Q: What does MACE-MPA-0 (machine-learned potential) give for VFe2Co in P4/mmm (-1.5% uniaxial strain along [100])?
A: The volume is 11.8 Å^3/atom.

Q: What does DFT (LDA) give for NiAgPt2 intermetallic in P4/mmm?
A: The volume is 14.0 Å^3/atom.